Q: What does DFT-LDA give for P21/c Hf₀.₅Zr₀.₅O₂ with 6.25% of the cations replaced by Fe, charge-balanced by O vacancies at 1.56% site concentration (unstressed, disorder represented by a single Hf₁₅Zr₁₅Fe₂O₆₃ quasirandom cell) (remark: not checked against measurements)?
A: The short lattice constant of the pseudocubic cell is 5.067 angstrom, the intermediate axis length of the pseudocubic unit cell is 5.137 angstrom and the pseudocubic long-axis length is 5.228 angstrom.